First-principles data

BaBe2SiP [I4mm] / PBEsol / mass density 3.98 g/cm3 / DOS(E_F) 0.19 per eV per atom
MgHfB4 [Immm] / r2SCAN / mass density 6.97 g/cm3 / E_coh 6.04 eV atom⁻¹ / DOS(E_F) 0.193 per eV per atom
monoclinic strontium lead tin selenide Sr6PbSn2Se9 [No. 8] / r2SCAN+rVV10 / mass density 5.21 g/cm3 / energy above the convex hull of competing phases 27 meV/atom / E_coh 4.30 eV atom⁻¹
Li2CaGe2 [R-3m] / r2SCAN+rVV10 / mass density 3.32 g/cm3 / energy above the convex hull of competing phases 20 meV/atom / E_coh 3.25 eV atom⁻¹ / DOS(E_F) 0.19 per eV per atom
monoclinic calcium beryllium carbide CaBeC [No. 14] / r2SCAN+rVV10 / mass density 2.66 g/cm3 / E_coh 4.76 eV atom⁻¹
hexagonal radium strontium arsenide RaSrAs2 [No. 189] / r2SCAN+rVV10 / mass density 5.54 g/cm3 / energy above the convex hull of competing phases 18 meV/atom / E_coh 3.64 eV atom⁻¹
ZnNi(CN)4 [P4/nmm] / r2SCAN / mass density 2.21 g/cm3 / energy above the convex hull of competing phases 258 meV/atom / E_coh 5.39 eV atom⁻¹
tetragonal CuZnAsSe4 [No. 82] / r2SCAN / mass density 5.33 g/cm3 / energy above the convex hull of competing phases 51 meV/atom / E_coh 2.92 eV atom⁻¹
Th2TiIr3Al8 [Cmcm] / r2SCAN / mass density 8.86 g/cm3 / energy above the convex hull of competing phases 62 meV/atom / E_coh 5.58 eV atom⁻¹ / DOS(E_F) 0.11 per eV per atom
Fe3SiH [Pm-3m] / r2SCAN / mass density 6.69 g/cm3 / E_coh 4.27 eV atom⁻¹ / DOS(E_F) 0.52 per eV per atom
orthorhombic scandium aluminum oxide Sc3AlO [No. 63] / r2SCAN+rVV10 / mass density 3.48 g/cm3 / energy above the convex hull of competing phases 40 meV/atom / E_coh 5.40 eV atom⁻¹ / DOS(E_F) 0.63 per eV per atom
GaSi2As [I-42d] / r2SCAN / mass density 3.89 g/cm3 / energy above the convex hull of competing phases 222 meV/atom
CaSi2H4I2 [P3m1] / rev-vdW-DF2 / mass density 2.83 g/cm3 / energy above the convex hull of competing phases 79 meV/atom
tetragonal cesium fluoborate [No. 140] / r2SCAN / mass density 3.38 g/cm3 / energy above the convex hull of competing phases 30 meV/atom / E_coh 4.96 eV atom⁻¹; vs measured: CsBF4 (barite type, Pnma): density = 3.305 g/cm³
Pb2CdTeO6 [R-3] / r2SCAN / mass density 8.83 g/cm3 / energy above the convex hull of competing phases 13 meV/atom / E_coh 3.87 eV atom⁻¹; vs measured: Pb2CdTeO6 (monoclinic): density = 8.932 g/cm³ (calculated from X-ray cell)
hexagonal intermetallic ZrBeZn [No. 186] / r2SCAN / mass density 5.98 g/cm3 / E_coh 3.92 eV atom⁻¹ / DOS(E_F) 0.243 per eV per atom
monoclinic rubidium chromium nitride Rb3CrN3 [No. 12] / r2SCAN / mass density 4.05 g/cm3 / energy above the convex hull of competing phases -5 meV/atom / E_coh 3.24 eV atom⁻¹
tetragonal K2ZnGeO4 [No. 82] / r2SCAN / mass density 3.84 g/cm3 / energy above the convex hull of competing phases -23 meV/atom / E_coh 4.18 eV atom⁻¹
NbBr5 [C2/m] / r2SCAN+D4 / mass density 4.23 g/cm3 / energy above the convex hull of competing phases -105 meV/atom; vs measured: NbBr5 (phase not stated): density = 4.36 g/cm³
hexagonal thorium scandium silicide Th3ScSi6 [No. 191] / r2SCAN / mass density 6.75 g/cm3 / E_coh 5.57 eV atom⁻¹ / DOS(E_F) 0.406 per eV per atom
hexagonal ytterbium gold indium germanide Yb3AuIn3Ge2 [No. 189] / r2SCAN / mass density 9.75 g/cm3 / energy above the convex hull of competing phases -30 meV/atom / E_coh 3.43 eV atom⁻¹ / DOS(E_F) 0.39 per eV per atom
tetragonal sodium palladium bismuth antimonide Na8PdBi7Sb2 [No. 123] / r2SCAN / mass density 6.80 g/cm3 / energy above the convex hull of competing phases 42 meV/atom / E_coh 2.24 eV atom⁻¹ / DOS(E_F) 0.37 per eV per atom
orthorhombic barium titanium niobium oxide Ba3TiNb2O10 [No. 63] / r2SCAN / mass density 5.88 g/cm3 / energy above the convex hull of competing phases 15 meV/atom / E_coh 6.50 eV atom⁻¹
Li3Sn [Fm-3m] / PBEsol / mass density 3.36 g/cm3 / DOS(E_F) 0.32 per eV per atom